Calculated properties

Q: What does LAK on r2SCAN geometries give for an O atom (bonded to 4 In; 3.04 Å from the defect) at an O vacancy holding one H (charge +1; as H on metal; the missing O was bonded to 4 In; nearest metals In at 2.3 Å, In at 2.4 Å, In at 2.5 Å, In at 2.5 Å and In at 3.0 Å) in amorphous In2O3 (remark: such values missed their lab check; a learned potential made the glass)?
A: The quadrupole coupling C_Q of ¹⁷O is 0.58 MHz.

Q: What does r2SCAN+rVV10 give for the band of the bend of OH bonded to Ga and In (the higher in wavenumber of 2 such; one mode per cell) at the reacting site after the step O-AlCl2* + H2O → O-AlCl(OH)* + HCl (earlier: AlCl3 monomer binds at O-H and loses Cl as HCl) on InGaZnO$_4$ (amorphous, surface OH: 6.9 nm⁻²) (1.2 nm² cell) (remark: such values missed their lab check in r2SCAN+rVV10; one small patch, and a learned potential made the glass; noisy force constants; the product may have lower forms)?
A: The harmonic wavenumber is 1117 cm-1 and the harmonic wavenumber with D in place of H is 821 cm-1.

Task: estimate the HSE06-D3(BJ)//r2SCAN+rVV10 result for the etch step H2O2(g) → H2O (near the surface, with no covalent bond to it) + O (on the site's own Si and its neighbour Si), with the surface's Si-Si (the named bond) parted (the first reaction of H2O2 near the Si-Si chain bond of (*Si)(*SiH)Si(OH)2; once the site has reacted with 1 H2O) on Si(110) with a single hydrogen atom chemisorbed on each first-layer silicon atom (1.25 nm² cell) (remark: its k-points omit Γ, so the gap may be too wide).
Answer: computed gap of the thin slab with its surface states (before the step) 2.48 eV, highest occupied level of the slab (before the step, relative to vacuum) -5.43 eV, lowest unoccupied level of the slab (before the step, relative to vacuum) -2.95 eV, computed gap of the thin slab with its surface states (at the transition state) 2.03 eV and computed gap of the thin slab with its surface states (with the products adsorbed) 2.49 eV

Task: estimate the DD-PBE0 on HSE06 geometries result for the C$_{\mathrm{i}}$–As$_{\mathrm{C}}$ complex in diamond (carbon) (charge +2, spin 1/2, about Cs symmetry, nucleus: C with 3 C at 1.40 to 1.49 Å and 1 As at 1.82 Å, 2.15 Å from the atom with the most spin).
Answer: isotropic ¹³C hyperfine coupling a 77.2 MHz, axial ¹³C hyperfine coupling b (A∥ = a + 2b) 11.1 MHz and net spin on the atom (in its Voronoi cell) 0.086 electrons

Task: estimate the r2SCAN+rVV10 result for one Cl2 molecule in vitreous GeS$_2$ (at one cell's lowest site, centred 3.15 Å from the nearest atom of the undisturbed glass, closest contact Cl to S 3.07 Å, at rest) (remark: a learned potential made the glass; for the intact gas, which may also react with the glass).
Answer: harmonic wavenumber of the guest with the glass held still (highest mode) 430 cm-1, harmonic wavenumber of the guest with the glass held still (2nd highest mode) 130 cm-1, harmonic wavenumber of the guest with the glass held still (3rd highest mode) 110 cm-1, harmonic wavenumber of the guest with the glass held still (4th highest mode) 90 cm-1, harmonic wavenumber of the guest with the glass held still (5th highest mode) 60 cm-1 and harmonic wavenumber of the guest with the glass held still (6th highest mode) 60 cm-1

Q: What does PBEsol ΔSCF on r2SCAN+rVV10 geometries give for a surface Hf atom (bonded to 6 O, and to O of the adsorbate; 3.1 Å below the adsorbate-free surface's top heavy atom) beside intact adsorbed SOCl2 on a-HfO$_2$ functionalized with OH at 6.7 groups/nm² (coverage 0.84 per nm²) (remark: its lab check passed, but had no case like this; one small patch, and a learned potential made the glass; its calibration, in a metal, may not carry over; at best metastable, as a reacted form is lower; less sure for a transition metal in a compound)?
A: The core-level Hf 4f7/2 binding energy (from the vacuum level of the adsorbate-free surface, calibrated to one measured line) is 20.57 eV.

Q: What does LAK with a full core hole on r2SCAN geometries give for an O atom (neighbours Ga at 1.84 Å (which has 4 O), Ga at 1.87 Å (4 O), Ga at 1.88 Å (4 O); 2.55 Å from the defect) at an O vacancy (charge 0; the missing O was bonded to 3 Ga; nearest metals Ga at 1.4 Å, Ga at 1.7 Å, Ga at 2.4 Å, Ga at 3.5 Å and In at 3.6 Å) in amorphous indium gallium zinc oxide with an atomic ratio of In:Ga:Zn = 1:4:1 (remark: such values missed their lab check; a learned potential made the glass)?
A: The shift of the onset of the O K-edge absorption (relative to the same atom without the defect) is -0.40 eV and the shift of the centroid of the O K-edge absorption (relative to the same atom without the defect) is -0.34 eV.

Q: What does RPBE give for interphase-boundary diffusion of Th along coincidence-matched Ir(111)/N-terminated WC-prototype TaN(0001) (matched at 16:13 surface cells, rotated by 13.9°, TaN strained by 2.7% and 2.7%) (remark: the same calculation in r2SCAN missed its lab check; an idealized interface)?
A: The segregation energy from its most stable site in bulk Ir (negative if bound) is -5.12 eV.

Task: estimate the optB88-vdW//rev-vdW-DF2 result for Ni(C$_2$H$_5$)Cl* → NiCl* + C$_2$H$_5$* on Al-terminated Ni$_2$Al$_3$(10$\bar{1}$1) (remark: this method puts whole depositions too far uphill).
Answer: reaction energy (each species adsorbed separately) -0.40 eV

Q: What does r2SCAN give for H_O (one H on an O site) in amorphous In-Ga-Sn oxide with In:Ga:Sn = 4:1:1 (remark: a learned potential made the glass; not checked against measurements; the RPA puts such levels lower in energy; some of its traps are shallow in r2SCAN, and may ionise in a larger cell; leaves out sites that trap nothing; at some sites another trap is over 1 eV lower)?
A: The standard deviation over sites of the transition level (+1/-1) is 0.27 eV and the standard deviation over sites of the transition level (+1/-1, after any downhill hop at each charge) is 0.37 eV.

Task: estimate the ωB97M-V//ωB97X-D3(BJ) result for the gas-phase dissociation TiPh(OMe)3 → TiPh(OMe)2 + OCH3 (remark: not checked against measurements).
Answer: bond dissociation energy at 0 K 4.12 eV

Q: What does HSE06 give for the point defect N$_{\mathrm{O}}$ in tetragonal hafnium orthosilicate in I4$_1$/amd, No. 141 (net spin 1 μB at charge +2 and 0 μB at charge +1, in a metastable form at charge +2) (remark: one charge is never the lowest (negative U); the same atoms are lower as another defect; the spin is unsure)?
A: The mass-weighted displacement ΔQ between the charge states (+2/+1) is 2.53 amu^½ Å and the largest displacement of an atom between the charge states (+2/+1) is 0.20 Å.